Task: estimate the r2SCAN+D3(BJ) result for Y substituting for Mo in scheelite-type SrMoO4 [I41/a] (25% Y).
Answer: calculated max. energy gap near E_F 2.285 eV and calculated occupied-unoccupied gap 0.344 eV

Task: estimate the WC result for a substitutional selenium impurity at the bromine site in NaCaClBr2 [Cmcm] (1 out of 12).
Answer: calculated max. energy gap near E_F 3.047 eV and calculated occupied-unoccupied gap 0.825 eV

Task: estimate the B1WC result for In3PSb2 [P3m1] (remark: doubtful: the k-mesh, or the interpolation on it, may be too coarse).
Answer: calculated max. energy gap near E_F 0.370 eV and calculated occupied-unoccupied gap 0.370 eV

Task: estimate the HSE03 result for Na2MnNiO4 [P2/m].
Answer: calculated max. energy gap near E_F 1.412 eV, calculated occupied-unoccupied gap 1.412 eV and largest atomic spin magnetic moment 3.022 μ_B

Q: What does r²SCAN give for Br substituting for S (site 1 of 3) in Zn8S3Se4Te [Pm] (1 in 6)?
A: The calculated max. energy gap near E_F is 1.360 eV and the calculated occupied-unoccupied gap is 0.000 eV.

Task: estimate the HSE result for Fe substituting for Ni in MgNiO2 [Pmmm] (1 in 8) (remark: doubtful).
Answer: calculated max. energy gap near E_F 2.905 eV

Task: estimate the HSE06@PBE result for a neutral native lithium interstitial in lithium fluoride (32-site supercell).
Answer: calculated max. energy gap near E_F 8.808 eV, calculated occupied-unoccupied gap 2.089 eV, net spin magnetization integrated over the cell 1 μ_B and largest atomic spin magnetic moment 0.067 μ_B
In experiments on undoped LiF (Fm-3m), the band gap is 13.6 eV (direct, at zone centre).

Q: What does r2SCAN0 give for Sr2MoO5 [C2/m]?
A: The calculated max. energy gap near E_F is 4.772 eV and the calculated occupied-unoccupied gap is 4.772 eV.

Task: estimate the DFT-LDA result for a neutral zirconium-site vacancy in SnZrCl6 [R-3] (32-site supercell).
Answer: calculated max. energy gap near E_F 1.221 eV and calculated occupied-unoccupied gap 0.000 eV

Task: estimate the DD-RSH-CAM result for zirconium(IV) silicate [I41/amd].
Answer: calculated max. energy gap near E_F 8.182 eV and calculated occupied-unoccupied gap 8.182 eV
In the lab, ZrSiO4 (I41/amd) shows a band gap of 6.5 eV (body-centred tetragonal, approximate experimental value).

Task: estimate the PBEsol0 result for a neutral phosphorus-on-aluminum antisite (site 5 of 5) in InAl5P2Sb4 [P1] (36-site supercell).
Answer: calculated max. energy gap near E_F 1.790 eV and calculated occupied-unoccupied gap 1.790 eV

Task: estimate the DD-r2SCANH result for Au substituting for Ag in AgTaCl6 [R-3] (1 in 4).
Answer: calculated max. energy gap near E_F 2.821 eV and calculated occupied-unoccupied gap 2.821 eV

Q: What does HSE give for Si substituting for Ga (site 5 of 8) in Ga8P2As5Sb [Pm] (1 in 16)?
A: The calculated max. energy gap near E_F is 0.533 eV and the calculated occupied-unoccupied gap is 0.000 eV.

Q: What does SCAN+rVV10 give for ordered Sc0.625In0.375N [P4mm]?
A: The calculated max. energy gap near E_F is 0.555 eV and the calculated occupied-unoccupied gap is 0.555 eV.

Q: What does HSE give for a substitutional bismuth impurity at the cadmium site (site 3 of 3) in ordered Cd0.75Hg0.25Se0.25Te0.75 [P1] (1 out of 12)?
A: The calculated max. energy gap near E_F is 0.769 eV and the calculated occupied-unoccupied gap is 0.000 eV.

Q: What does DD-r2SCANH give for a neutral Mg vacancy (site 1 of 3) in Mg5NiO6 [C2/m] (36-atom cell) (remark: doubtful)?
A: The calculated max. energy gap near E_F is 1.699 eV.